bare (110) face of RuAl, surface Ru atom (bonded to 6 Al and 4 Ru, and to Cl of the adsorbate; 0.1 Å above the adsorbate-free surface's top heavy atom; one of 2 alike) beside reacted BCl3 (split into BCl2 (on Ru) and Cl (on Al and Ru)), areal coverage of 1.00 per square nanometer by RPBE ΔSCF on r²SCAN+rVV10 geometries (remark: its lab check passed, but had no case like this; its calibration, in a metal, may not carry over; other products may be lower) -> core-level Ru 3d5/2 binding energy (from the Fermi level, calibrated to one measured line) 278.69 eV
dysprosium oxide (Dy2O3) in Ia-3, no. 206, antimony substitutional on dysprosium (Sb_{Dy}), Wyckoff 8a site with 6 O neighbours, mean distance 2.28 Å, under the most favourable growth conditions, Δμ_Sb = 0 eV and Δμ_Dy = -5.45 eV relative to the elemental phases by r²SCAN with HSE06 band edges (remark: the guest's 4f shell is frozen; not checked against measurements) -> formation energy with Fermi level at valence band top (charge +2) -5.00 eV, formation energy with Fermi level at valence band top (charge +1) -1.46 eV, formation energy with Fermi level at valence band top (charge 0) 1.31 eV, formation energy with Fermi level at valence band top (charge -1) 6.07 eV, formation energy with Fermi level at valence band top (charge -2) 10.47 eV, formation energy with Fermi level in mid gap 0.45 eV
a-InZnO (In:Zn = 1:2), O atom (bonded to 3 In; to 3 In and 1 Zn without the defect; 3.87 Å from the defect) at an O vacancy (charge +2; the missing O was bonded to 4 In; nearest metals In at 2.1 Å, In at 2.2 Å, In at 2.4 Å, In at 2.8 Å and Zn at 3.0 Å) by DFT (r2SCAN) (remark: not checked against measurements; a learned potential made the glass; includes a lasting rearrangement of the glass; without the cell's charged background, about 0.2 eV higher per unit of positive charge; with the core hole its sign may differ) -> initial-state O 1s binding-energy shift (relative to its element's mean in the defect-free film) -0.14 eV, initial-state O 1s binding-energy shift (relative to the same atom without the defect) -0.24 eV
SiO2 on (001)-oriented Si0.75Ge0.25 strained to match the silicon lattice, Si atom (bonded to 1 F at 1.58 Å and 3 O at 1.58 to 1.62 Å; bonded to the added F; 4.4 Å into the amorphous SiO2 from the interface) at an O vacancy with added F (charge 0; spin moment 1 μB; 3.8 Å into the amorphous SiO2 from the interface) in a stack by HSE06 ΔSCF (remark: atoms' shifts narrowly missed their lab check; one small model of the interface; the alloy is an ordered stand-in; the mean of any spin-split line; the frozen core made Si's shifts 12% too large in test molecules) -> core-level Si 2p binding-energy shift (relative to the same atom without the defect) 0.58 eV
amorphous 5:1:6 indium-gallium-zinc oxide, O atom (neighbours Zn at 1.96 Å (which has 4 O), Zn at 1.99 Å (4 O), In at 2.05 Å (5 O); 3.53 Å from the defect) at an O vacancy (charge 0; the missing O was bonded to 2 In and 1 Ga; nearest metals Ga at 1.5 Å, In at 1.8 Å, Zn at 3.2 Å, In at 3.3 Å and Zn at 3.4 Å) by r²SCAN with a full core hole (remark: such values missed their lab check; a learned potential made the glass; includes a lasting rearrangement of the glass) -> shift of the onset of the O K-edge absorption (relative to the same atom without the defect) 0.50 eV, shift of the centroid of the O K-edge absorption (relative to the same atom without the defect) 0.03 eV
the gas-phase oxidative addition Ir(acac) + NH3 → IrH(acac)(NH2), acac: acetylacetonate by r²SCAN-D4//ωB97X-D3(BJ) (remark: the same calculation in ωB97M-V missed its lab check on transition metals' reaction enthalpies) -> reaction enthalpy at 298 K -218.8 kJ/mol
SiO2 in P3121, α-quartz structure, in shear on (0001) along [-12-10], other stresses relaxed by DFT (PBEsol) (remark: not checked against measurements; the structure may change to another form before the highest stress; the functionals may not fail in the same way; the indices depend on the axes' setting, which may be turned 180° about c from the usual one; in r2SCAN an instability sets in before the peak) -> engineering shear strain at the peak stress 24.5 %
single Ru adatom at a B step (with a triangular microfacet) of Ru(0001), with Mn in every third edge site by transition-state theory on r²SCAN+rVV10 with PBEsol's prefactor (remark: this method missed its lab check on barriers; the program warned about an electronic state; functionals disagree on its spin; the added element's arrangement is assumed) -> rate per path of hopping along the step's foot (25 °C) 0.00043 s⁻¹, rate per path of hopping along the step's foot (100 °C) 0.56 s⁻¹, rate per path of hopping along the step's foot (250 °C) 2000 s⁻¹, rate per path of hopping along the step's foot (400 °C) 190000 s⁻¹
nitrided SiO2 on Si(001), Si atom (bonded to 1 N at 1.71 Å, 1 H at 1.81 Å and 2 Si at 2.32 to 2.37 Å; 2.0 Å from the defect's centre; 1.3 Å into the Si from the interface) at a regular Si-Si bond with added F (charge +1; 1.2 Å into the Si from the interface) in a stack by HSE06 ΔSCF (remark: atoms' shifts narrowly missed their lab check; one small model of the interface; the frozen core made Si's shifts 12% too large in test molecules) -> core-level Si 2p binding-energy shift (relative to the mean line inside the Si without the defect) 2.14 eV
amorphous phase of InGaZnO4 (270 K/ps quench), Zn atom (bonded to 4 O; 3.42 Å from the defect) at interstitial H (charge +1; as a hydroxyl; nearest metals Zn at 2.3 Å, In at 2.6 Å, Ga at 2.6 Å, Zn at 2.7 Å and In at 3.0 Å) by LAK on r²SCAN geometries (remark: such values missed their lab check; a learned potential made the glass) -> quadrupole coupling C_Q of ⁶⁷Zn -22.7 MHz
H atom transfer from adsorbed AlH2 to the Al-terminated θ-CuAl2(001) surface, leaving AlH* by harmonic transition-state theory on RPBE//rev-vdW-DF2 (remark: the saddle is mainly another motion than the bond's breaking) -> log10 of the forward rate constant in s⁻¹ (200 °C) 8.8, log10 of the forward rate constant in s⁻¹ (300 °C) 9.6, log10 of the forward rate constant in s⁻¹ (400 °C) 10.2, log10 of the backward rate constant in s⁻¹ (300 °C, per site at unit coverages) 10.2
zinc blende GaN with As on 8.33% of the anion sites, Ga48N44As4 supercell, zero stress by r²SCAN+rVV10 (remark: not checked against measurements) -> lattice constant a 4.581 Å
CsCl-type ScZn by rev-vdW-DF2 -> highest phonon frequency, without LO-TO splitting 242 cm-1, zero-point energy 0.028 eV/atom, vibrational entropy at 298 K per mole of formula units 71.3 J/(mol K)
the gas-phase ion-pair formation e⁻ + H2O2 → OH⁺ + OH⁻ + e⁻, parent molecule: hydrogen peroxide by r²SCAN-D4//ωB97X-D3(BJ) (remark: not checked against measurements) -> thermochemical threshold energy at 0 K 13.31 eV
gas-phase DEA reaction e⁻ + InBr → In⁻ + Br by PBE0-D3(BJ)//ωB97X-D3(BJ) (remark: not checked against measurements; an atom's spin-orbit lowering may be too small) -> thermochemical threshold energy at 0 K 3.49 eV
an O vacancy near the interface of amorphous HfO2 on amorphous InGa3Zn2O8, 0.7 Å into the amorphous InGa3Zn2O8 from interface 1, total charge +2, reaction: H in the O vacancy + H on a nearby anion → the vacancy + H2 by DFT (r2SCAN) (remark: one path at one site in one model; the H2 is bound to the site; the end is hardly a minimum; not checked against measurements) -> reverse barrier 0.01 eV
amorphous In-Zn oxide (In:Zn = 1:3), In atom (with a share of the trapped electrons; neighbours O at 2.12, 2.14, 2.23 and 2.27 Å; nearest metal Zn at 2.65 Å; 2.04 Å from the defect) at an O vacancy holding one H (charge -1; as H on metal; the missing O was bonded to 1 In and 3 Zn; nearest metals Zn at 1.5 Å, Zn at 1.8 Å, In at 2.0 Å, Zn at 2.5 Å and Zn at 3.1 Å) by DFT (r2SCAN) (remark: a learned potential made the glass; it may ionize in a larger cell; metals trap two of the electrons, and in HSE06 such forms are almost never as stable as charge +1) -> gain of s electrons in the atom's sphere (relative to the same atom without the defect) 0.08
reaction 8 Al(C2H5)3(g) + RuCl2(CO)3(g) → RuAl6(s) + 2 AlCl(g) + 12 C2H4(g) + 12 C2H6(g) + 3 CO(g) by CCSD(T) with measured sublimation enthalpies and rev-vdW-DF2's formation energy of the solid -> reaction enthalpy at 298 K 0.63 eV
LaAuSn in P63mc, r2SCAN structure by DFT (PBEsol) (remark: its Fermi surface is small, so slight doping could change this greatly) -> ballistic conductance per area (across the (0001) plane) 0.0298 ×10¹⁵ S/m², ballistic conductance per area (across the (10-10) plane) 0.0459 ×10¹⁵ S/m², ballistic conductance per area (across the (11-20) plane) 0.0453 ×10¹⁵ S/m², ballistic conductance per area (across the (10-11) plane) 0.0432 ×10¹⁵ S/m²
atomic F adsorbed on hydroxylated α-Al2O3(0001), with 5.1 terminal OH and 5.1 bridging OH per nm², surface concentration 0.73E14 cm-2 by r²SCAN+rVV10 (remark: the gap nearly closes, so it's sensitive to the cell and method; a bond of the surface opens) -> net Bader charge on the adsorbate -0.88 e, vacuum level shift on adsorption -0.25 eV, magnitude of the adsorbate's Hirshfeld spin moment 0.00 μB
single Ru adatom on the Cu(111) surface alloy with 25 at.% In in the outermost layer by transition-state theory on r²SCAN+rVV10 (remark: not checked against measurements; functionals disagree on its spin; the added element's arrangement is assumed; the prefactor is assumed, and may be tenfold off) -> rate per path of exchange with a surface atom (25 °C) 0.00037 s⁻¹, rate per path of exchange with a surface atom (100 °C) 0.56 s⁻¹, rate per path of exchange with a surface atom (250 °C) 2400 s⁻¹, rate per path of exchange with a surface atom (400 °C) 240000 s⁻¹
aqueous cleavage of the Si-O bond of Si(C3H7)(OH)2-OSiH3 (a cluster model of a low-k film or a silane's monolayer) by water (helped by H3PO4), 1 M etchant, 3 more waters treated explicitly, associative channel by ωB97M-V/SMD//B3LYP-D4 (remark: this method missed its lab check) -> Gibbs energy barrier at 25 °C (largest rise from the reactants or any minimum reached first) 92.6 kJ/mol, log10 of the Eyring rate per bond in s⁻¹ (25 °C, 1 mol/L of etchant) -3.4, log10 of the second-order Eyring rate constant per bond in L mol⁻¹ s⁻¹ (25 °C, dilute limit) -3.4
amorphous Al2O3 on amorphous InGa3Zn2O8, Ga atom (bonded to 5 O at 1.86 to 2.09 Å; 5.3 Å into the amorphous InGa3Zn2O8 from the interface) in a stack by hybrid DFT (HSE06) (remark: one small model of the interface) -> intrinsic-atomic-orbital (IAO) charge of Ga (ground state) 1.02 e
barium iridium germanide (Ba3Ir4Ge16) in I4/mmm, no. 139, r2SCAN-relaxed structure by DFT (PBEsol) -> mean Fermi velocity 3.75 ×10⁵ m/s